DFT results

According to r2SCAN meta-GGA, the (130) surface of V3CS (Cmcm) has a work function of 4.20 eV. According to r2SCAN+D4, rhombohedral Ge3Te4 (R-3m) has an energy of formation of -0.02 eV per atom. According to r2SCAN meta-GGA, triclinic Li8Mg7O16Rb8Ti (P1) has a density of 3.47 g/cm³, an energy above competing phases of 135 meV/atom and a cohesive energy of 4.10 eV/atom. At the r2SCAN meta-GGA level, tetragonal BCe2Ni2Rh4 (I4/mmm) shows a shear modulus of 51 GPa and a Young's modulus of 139 GPa. According to r2SCAN meta-GGA, cubic AlNi2V (Fm-3m) has a shear modulus of 64 GPa and a Young's modulus of 175 GPa. At the r2SCAN+rVV10 level, tetragonal AsMgNa (P4/nmm) shows a shear modulus of 23 GPa and a Young's modulus of 58 GPa. At the r2SCAN meta-GGA level, Y4AsSe3 (I4/mmm) (remark: 100% if the elements aren't told apart) shows a share of the equilibrium shape on its main form of face of 66 %. According to RPBE, the (121) surface plane of monoclinic CoSe3Y4 (P2/c) has an adsorption energy of H by RPBE of -1.00 eV, an adsorption energy of OH by RPBE of -1.64 eV and an adsorption energy of H less that of OH by RPBE of 0.64 eV. At the r2SCAN meta-GGA level, Ca3La2Ag3TiF18 (P1) shows a density of 5.24 g/cm³, an energy above competing phases of 107 meV/atom and a cohesive energy of 5.12 eV/atom. At the r2SCAN+rVV10 level, the (31-1) surface plane of monoclinic SbSe3Te (P2_1/m) (remark: perhaps lowered by a distortion) shows a surface energy of 0.19 J/m². According to HSE06+D3, kesterite-type copper zinc silicon selenide has an energy of formation of -0.51 eV per atom. According to r2SCAN meta-GGA, the (31-1) surface plane of monoclinic Fe3Pd4 (C2/m) has a surface energy of 1.65 J/m².